DFT results

Q: What does DFT (r2SCAN) give for ScHf5N4 (space group C2/m)?
A: The volume is 13.9 Å3/atom.

Q: What does DFT (r2SCAN) give for Ge2Sb2S5 (space group P-3m1)?
A: The shear modulus is 12 GPa and the modulus of elasticity in tension is 31 GPa.